First-principles data

When a surface Ru atom (bonded to 6 Al and 4 Ru, and to O of the adsorbate; level with the adsorbate-free surface's top heavy atom) beside intact adsorbed EtCOOH on clean (110)-oriented RuAl surface (adsorbed at an areal density of 1.00/nm²) is calculated with RPBE ΔSCF on r²SCAN+rVV10 geometries (remark: its lab check passed, but had no case like this; its calibration, in a metal, may not carry over), the EB(Ru 3d5/2) (EF = 0, calibrated to one experimental line) is 278.70 eV. We ran PBEsol ΔSCF on r²SCAN+rVV10 geometries on a surface Ru atom (bonded to 9 Ru, and to Si and I of the adsorbate; 0.1 Å above the adsorbate-free surface's top heavy atom) beside reacted SiI4 (split into Si (on Ru) and 4 × I (on Ru)) on adsorbate-free Ru(0001) (adsorbed at an areal density of 0.99/nm²) (remark: its lab check passed, but had no case like this; other products may be lower) and found that its EB(Ru 3d5/2) (EF = 0, calibrated to one experimental line) is 279.69 eV and its Ru 3d5/2 binding energy shift relative to the substrate peak is -0.30 eV.